With DD-PBE0 on HSE06 geometries, we obtain for the Y–W complex (Y_Hf–W_Hf) in hafnium zirconate (HfZrO4) in #7 (polar orthorhombic phase, Hf and Zr in alternate (001) planes, charge -1, spin 1, about C1 symmetry, nucleus: Zr with 7 O at 2.04 to 2.31 Å, 3.43 Å from the atom with the most spin) (remark: hardly checked against measurements for such a metal; the isotropic part lacks core polarization) a Zr-91 spin-dipolar hyperfine constant A_dip (A∥ = A_iso + 2A_dip) of -0.46 MHz.
With HSE06 on r²SCAN+rVV10 geometries, we obtain for Pbca-phase Hf0.5Zr0.5O2:La (La on 6.25% of cation sites) with compensating vacancies on 1.56% and further uncompensated vacancies on 1.56% of O sites (0 GPa, Hf15Zr15La2O62 quasirandom supercell, single configuration) (remark: not checked against measurements) an energy difference from the polar Pca2_1 phase, E − E(Pca2_1) of -2.1 meV per formula unit.